Simulation summary

compound	space group	system	functional	ionization potential [eV]
CuPd(HCO3)(NO3)3	P2_1	(100) facet	r2SCAN+U+rVV10	6.80
CaCd(SO4)2	I-4m2	(100) facet	r2SCAN	7.85
SrCa(O2)(OH)2	P2/m	(001) facet	r2SCAN	3.84
Cd2SiO4	Fddd	(111) surface	r2SCAN	5.36
CuBeAlSiPN5	C222_1	(130) facet	r2SCAN	4.97
LiLa2AgO4	P4/mmm	(110) surface	r2SCAN	4.87
MgSc2SnN4	I4/mmm	(100) facet	r2SCAN	4.22
Mg3Si2Se6	P-31c	(0001) facet	r2SCAN+rVV10	5.01